Q: What does PBE0-D3(BJ)//ωB97X-D3(BJ) give for the gas-phase dissociative electron attachment e⁻ + BH2Br → BHBr + H⁻ (remark: not checked against measurements)?
A: The minimum energy thermochemically required for the reaction at 0 K is 3.67 eV.

Q: What does PBE0-D3(BJ)/SMD//B3LYP-D4 with no outer waters give for the aqueous conversion of [WO3F(OH)]²⁻ (distorted trigonal bipyramidal, singlet) to [WO2F(OH)3]²⁻ (octahedral, singlet) (balanced by liquid water) (remark: not checked against measurements)?
A: The standard ΔG at 25 °C is 21.6 kJ mol⁻¹.

Q: What does harmonic transition-state theory on r²SCAN+rVV10//rev-vdW-DF2 give for the reaction Mo((CH3)3CN)2(N(CH3)2)2* → Mo((CH3)3CN)2(N(CH3)2)* + N(CH3)2* on Mo(111) (remark: the same calculation in rev-vdW-DF2 missed its lab check on barriers)?
A: The log10 of the rate constant of the forward reaction in s⁻¹ at 200 °C is 10.0, the log10 of the rate constant of the forward reaction in s⁻¹ at 300 °C is 10.5, the log10 of the rate constant of the forward reaction in s⁻¹ at 400 °C is 10.9, the log10(k_rev/s⁻¹) at 300 °C, per site at unit coverages is -6.8 and the reactive sticking coefficient at 300 °C (log10) is 0.0.

Task: estimate the harmonic transition-state theory on optB88-vdW//rev-vdW-DF2 result for the reaction Si2H6* → 2 SiH3* on Si-terminated C54-TiSi2(111) precovered with 4.4 CH3CH(CH3)O per nm² (1.36 nm² cell) (remark: the same calculation in rev-vdW-DF2 missed its lab check on clean surfaces' barriers; the surface itself rearranges; an adsorbed state may be short-lived; the layer has a lower arrangement that the search missed; counts from the reactant's rearranged layer; the top may be too high, as its layer is in a higher form than the reactant's; the search may have missed a lower arrangement of the layer; only an estimate, as no saddle converged).
Answer: log10(k_rev/s⁻¹) at 300 °C, per site at unit coverages 7.0

Q: What does HSE06 on r²SCAN geometries give for a Ga atom (bonded to 4 O; 2.50 Å from the defect) at an O vacancy (charge +2; the missing O was bonded to 1 Ga and 3 Zn; nearest metals Zn at 2.2 Å, Ga at 2.5 Å, Zn at 2.6 Å, Zn at 2.7 Å and Zn at 3.4 Å) in amorphous InGaZnO_x (In/Ga/Zn molar ratio 1/3/6) (remark: such values missed their lab check; a learned potential made the glass)?
A: The ⁷¹Ga NMR quadrupolar coupling parameter C_Q is 17.3 MHz.

Task: estimate the HSE06 result for the [010](102) symmetrical tilt boundary in rutile-type SnO2 (remark: from thin grains and few k-points, so it can be tenths of an eV off).
Answer: calculated E_gap 2.71 eV, EHO − E_VBM(bulk) 0.06 eV and lowest unoccupied level relative to the bulk conduction band minimum -0.17 eV

Q: What does rev-vdW-DF2 give for Ge in place of one Cu atom 3.5 Å below the Al-terminated θ-CuAl2(001) surface (remark: this method missed its lab check on pure metals)?
A: The formation energy of substitutional Ge on the Cu site (referenced to the elemental solids) is 1.21 eV.

Q: What does harmonic transition-state theory on rev-vdW-DF2 give for EtCp* → cyclo[C(CHCH3)CHCHCHCH]* + H* on Ru(0001) (remark: this method missed its lab check on barriers)?
A: The log10 of the rate constant of the forward reaction in s⁻¹ at 200 °C is 12.1, the log10 of the rate constant of the forward reaction in s⁻¹ at 300 °C is 12.3, the log10 of the rate constant of the forward reaction in s⁻¹ at 400 °C is 12.4 and the log10(k_rev/s⁻¹) at 300 °C, per site at unit coverages is 6.3.